{"compound": "H-covered InP(001)-2×2", "system": "neutral Se atom on P's site, one H on each dimer, 1.39 nm² cell", "method": "RPBE//r2SCAN+rVV10", "remark": "r2SCAN+rVV10 missed its lab check; includes a rearrangement of the surface", "segregation energy from the ninth atomic layer to the top atomic layer (a covered site) (negative if favourable) [eV]": 0.23}